Simulation summary

formula	space group	case	theory	remark	result
antipolar orthorhombic Pbca HfO<sub>2</sub> with an aluminum cation fraction of 6.25% and a compensating oxygen-vacancy concentration of 1.56% of O sites	-	clamped to the polar phase's (111) plane at 0% biaxial strain, in its own lowest orientation, one quasi-random Hf30Al2O63 cell	HSE06 on r²SCAN+rVV10 geometries	not checked against measurements	ΔE relative to the polar Pca2_1 film 6.3 meV per formula unit
clean Si(100)-p(2×2) surface with asymmetric dimers	-	C atom (bonded to 3 H and N; one of 4 alike) of intact adsorbed SiH2(NMe2)2, coverage 0.85 per nm²	r²SCAN ΔSCF on r²SCAN+rVV10 geometries	its lab check passed, but had no case like this; partly dissociated, with a bond stretched by over 18%	C 1s BE (vs. E<sub>vac</sub> of the adsorbate-free surface, one-point calibration to experiment) 291.14 eV
clean Ge(001)-(2×1)	-	reaction 2 P (top layer) → P2(g) + a dimer vacancy (desorption of a group V dimer) at the two atoms of one dimer (bare P and bare P), 2.56 nm² cell	RPBE//r²SCAN+rVV10	not checked against measurements; no saddle was found	forward activation energy 2.71 eV
V2B3	Cmcm	-	RPBE	not checked against measurements	Sharvin conductance per unit area through the (111) plane 0.759 ×10¹⁵ S/m²; ballistic conductance per area, mean over all planes 0.732 ×10¹⁵ S/m²
2H-tungsten disulphide	-	ruthenium at an interstitial site (Ru<sub>i</sub>)	DD-RSH-CAM	a lower state may be missing; a charge may not be stable; this method missed its lab check	most positive stable charge 2 e; q<sub>min</sub> (lowest stable charge state) -2 e
Ti at the coincidence boundary between Mo (110) and Ru (0001)	-	one solute atom per 1.05 nm², matched at 15:16 surface cells, rotated by 24.7°, Ru strained by 3% and 0.9%	r²SCAN	not checked against measurements; an idealized interface, with no sites tried inside the Ru	ΔE<sub>seg</sub> (free surface) for a solute moving from a bulk Mo substitutional site onto the Mo fracture surface, negative if bound -0.08 eV
freestanding (-111)-oriented monoclinic Hf<sub>0.5</sub>Zr<sub>0.5</sub>O<sub>2</sub> (P21/c) thin film with a thickness of 5 cation layers	-	Hf and Zr in alternate planes, with 4 HF taken up on each face per 44 Å² cell	r²SCAN+rVV10	not checked against measurements	tensile surface stress along the 6.73 Å in-plane lattice vector (compression negative) -0.30 N/m; surface stress τ transverse to the 6.73 Å unit-cell edge (τ > 0 tensile) -1.08 N/m; absolute value of the shear surface stress τ<sub>xy</sub> with x parallel to the 6.73 Å lattice vector 0.48 N/m
O vacancy in low-density a-InGaZnO<sub>4</sub> (density 5.24 g/cm³)	-	168-atom sample no. 2	DD-PBE0	a learned potential made the glass; not checked against measurements	E<sub>c</sub> − E(+2/0), lowest-energy site for each charge state 0.58 eV
indium zinc oxide (amorphous, 1 In per 1 Zn)	-	Zn atom (bonded to 4 O; 3.14 Å from the defect) at an O vacancy holding two H (charge 0; as two H on metals; the missing O was bonded to 2 In and 1 Zn; nearest metals Zn at 1.9 Å, In at 2.0 Å, In at 2.1 Å, In at 3.1 Å and In at 3.4 Å)	r²SCAN	such values missed their lab check; a learned potential made the glass; includes a lasting rearrangement of the glass	⁶⁷Zn NMR quadrupolar coupling parameter C_Q 29.1 MHz; quadrupole asymmetry parameter η 0.02
clean IrO<sub>2</sub>(110)	-	etch step CH3F(g) → CH3 (on 1 O) + F (on 1 Ir) (CH3F breaking its C-F bond), 1.20 nm² cell	rev-vdW-DF2//r²SCAN+rVV10	not checked against measurements; a lower path may exist; a structure isn't fully relaxed	ΔE‡ relative to the adsorbed state 1.29 eV; apparent activation barrier relative to the separated reactants 0.40 eV; E<sub>a</sub>,rev 2.57 eV
NbN	P-6m2	Co migration by the vacancy mechanism, on N's site, paired with a vacancy of N	PBEsol on r²SCAN geometries	not checked against measurements	binding energy of the solute–vacancy pair (positive values mean binding) 1.15 eV
atomic chlorine adsorbed as a layer on Al-terminated RuAl(100)	-	1.07 nm² cell	RPBE//rev-vdW-DF2	not checked against measurements	average formation energy per adsorbate at a coverage of 0.9 nm⁻², relative to gas-phase Cl<sub>2</sub> -2.62 eV; average formation energy per adsorbate at a coverage of 3.7 nm⁻², relative to gas-phase Cl<sub>2</sub> -2.42 eV; average formation energy per adsorbate at a coverage of 5.6 nm⁻², relative to gas-phase Cl<sub>2</sub> -2.28 eV; average formation energy per adsorbate at a coverage of 7.4 nm⁻², relative to gas-phase Cl<sub>2</sub> -2.17 eV; average formation energy per adsorbate at a coverage of 9.3 nm⁻², relative to gas-phase Cl<sub>2</sub> -1.88 eV; average formation energy per adsorbate at a coverage of 10.2 nm⁻², relative to gas-phase Cl<sub>2</sub> -1.67 eV